Calculated properties

densified amorphous SiO2, one Ne atom, at one cell's bottleneck, in a ring of 8 Si and 8 O atoms, centred 1.85 Å from the nearest atom of the undisturbed glass, closest contact Ne to O 2.28 Å, at the transition state
functional: r2SCAN+rVV10
remark: the glass is a bond-switching model
Bader charge of Ne: -0.04 e
largest displacement of an atom of the glass: 0.45 Å
strain energy of the glass: 0.35 eV

Si₂₇C₁₈O₄₅H₅₄ model of organosilicate glass (SiCOH) with a methyl-to-silicon ratio of 2:3, one Ne atom, guest stationary in the most stable position of one cell, its centre 2.84 Å from the nearest atom of the empty glass, nearest guest–host pair Ne–H at 2.85 Å
functional: r2SCAN+rVV10
remark: the glass is a bond-switching model
Bader charge of Ne: -0.02 e
largest displacement of an atom of the glass: 0.02 Å
strain energy of the glass: 0.00 eV

a-SiBCN (8 at.% H, Si₂₈B₂₄N₅₄C₈H₁₀ supercell), one Ne atom, TS, one cell's bottleneck, 8 Si/3 B/11 N ring, center 1.97 Å from nearest pristine-glass atom, min. contact 2.06 Å (Ne–H)
functional: r2SCAN+rVV10
remark: the glass is a bond-switching model
Bader charge of Ne: -0.04 e
largest displacement of an atom of the glass: 0.17 Å
strain energy of the glass: 0.07 eV